formula  system  theory  remark  stable charge with the Fermi level at the VBM of monoclinic ZrO2 [e]  stable charge with the Fermi level at the CBM of monoclinic ZrO2 [e]
interstitial hydrogen close to the interface of m-ZrO2(001) with amorphous SiO2  4.7 Å deep in monoclinic ZrO2 as measured from interface 1, binding 1 O when charged +1 and 3 Zr when charged -1  r²SCAN  one site in one model; shallow levels aren't counted  1  -1